First-principles data

r2SCAN+rVV10 run on CsKTl2I4 (P2/m, No. 10) finished: average electron effective mass = 0.47 mₑ
r2SCAN run on BiPaMoO6 (P-31c, No. 163) finished: average electron effective mass = 6.40 mₑ
r2SCAN+rVV10 run on C24H19NO5S (P1) finished: average electron effective mass = 5.20 mₑ
r2SCAN run on lithium caesium sulphate (Pnma, No. 62) finished: average electron effective mass = 0.52 mₑ
r2SCAN+U run on AgCoF5 (C2/c, No. 15) finished: average electron effective mass = 4.30 mₑ
r2SCAN run on TlPbAlF6 (Imma) finished: average electron effective mass = 0.87 mₑ
r2SCAN run on KNaPa2O6 (R3, No. 146) finished: average electron effective mass = 11.00 mₑ
r2SCAN+rVV10 run on C12H4B2Br2Cl4 (C2/c, No. 15) finished: average electron effective mass = 6.50 mₑ